Calculated properties

HISS+SOC predicts that NbMo2Se2Te4 in P3m1 (-3% biaxial strain in the (0001) plane) has an average DOS within approximately ±0.2 eV of the Fermi level of 0.309 states/eV per atom.